First-principles data

low-density a-InGaZnO4 (ρ = 5.24 g/cm³), Zn atom (neighbours O at 1.91, 1.96, 1.97 and 2.17 Å; nearest metal Zn at 3.02 Å; 2.62 Å from the defect) at interstitial H (charge +1; as a hydroxyl; nearest metals Zn at 2.4 Å, In at 2.6 Å, Zn at 2.6 Å, Zn at 2.8 Å and In at 2.9 Å)
functional: DFT-r2SCAN
remark: such values missed their lab check; a learned potential made the glass
⁶⁷Zn quadrupole coupling constant (C_Q): 28.7 MHz
quadrupolar asymmetry parameter ηQ: 0.26

polar orthorhombic hafnium oxide in Pca21, no. 29, Al–N defect pair (Al(Hf)–N(O)), global-minimum configuration found for each charge state
functional: DFT-r2SCAN
remark: the supercell may bias an open shell's anisotropy; not checked against measurements
lowest principal elastic dipole moment at charge -1 and EF = Ev (positive sign: defect expands the lattice): -4.8 eV
intermediate principal value of the elastic dipole tensor (positive = expansive) for charge state -1, Fermi level at the VBM: -2.9 eV
most positive principal value of the elastic dipole tensor for charge state -1, Fermi level pinned at the VBM (positive for an expansive defect): 4.3 eV

wurtzite beryllium oxide, Hf on the Be site, +2 charge state, 1 × 10²⁰ defects per cm³, at 300 K within the relaxation time approximation, excluding scattering by free carriers
functional: r2SCAN + T-matrix and Boltzmann transport
remark: this method missed its lab check on dopants that give free carriers; the defect's scattering is probably a little low; rough, as an atom is too loosely held to be harmonic
phonon frequency at 50% cumulative lattice thermal conductivity: 11 THz
cutoff phonon mean free path for 50% accumulation of κ_lat: 33 nm

isolated Xe⁰–Hf⁰ atom pair, ΔE = E_pair − ΣE_atom, lowest electronic state identified
functional: scalar-relativistic ωB97M-V
remark: not checked against measurements; lacks spin-orbit coupling, which matters here
interatomic potential at 1.2 Å: 139.6 eV
interatomic potential at 1.3 Å: 97.12 eV
interatomic potential at 1.4 Å: 67.74 eV
interatomic potential at 1.5 Å: 47.16 eV
interatomic potential at 1.6 Å: 33.13 eV
interatomic potential at 1.8 Å: 16.60 eV

amorphous oxide of Ga and Zn in the atomic ratio 5:1, Ga atom (bonded to 5 O; 3.40 Å from the defect) at interstitial H (charge -1; as H on metal; nearest metals Ga at 1.7 Å, Ga at 2.0 Å, Ga at 2.2 Å, Ga at 2.7 Å and Ga at 2.9 Å)
functional: DFT-r2SCAN
remark: such values missed their lab check; a learned potential made the glass; usually not the lowest form at this charge
NQCC C_Q for Ga-71: 15.1 MHz
quadrupolar asymmetry parameter ηQ: 0.66

COOH* → CO2* + H* on the Si-terminated C54-TiSi2(111) surface
functional: harmonic transition-state theory on optB88-vdW//rev-vdW-DF2
remark: the same calculation in rev-vdW-DF2 missed its lab check on barriers
log10(kf/s⁻¹) at 200 °C: 6.2
log10(kf/s⁻¹) at 300 °C: 7.4
log10(kf/s⁻¹) at 400 °C: 8.3
log10 of the backward rate constant in site⁻¹ s⁻¹ at 300 °C and unit coverages: 1.9

hydroxylated (101) surface of α-cristobalite SiO2, 4.9 OH nm⁻², all single silanols, reaction O-SiH2(NEt2)* + O → O-SiH(NEt2)* + OH (hydrogen abstraction by a radical; following O-H* + SiH2(NEt2)2 → O-SiH2(NEt2)* + HNEt2; the grafted Si is bonded to one O of the surface), A = 1.63 nm² per surface cell
functional: ωB97M-V//r2SCAN+rVV10 with a CCSD(T) cluster correction
remark: not checked against measurements; a lower path may exist; a spin crossing wasn't calculated; the path was followed in a higher electronic state; the saddle may be that of another motion
energetic span of the reaction path, desorption included (largest rise from any state to a later one): 6.20 eV

the gas-phase reaction GaMe2(NHEt) → GaHMe2 + HN=CHMe
functional: r2SCAN-D4//PBE0-D3(BJ)
remark: not checked against measurements
enthalpy of reaction at 298 K: 141.1 kJ mol⁻¹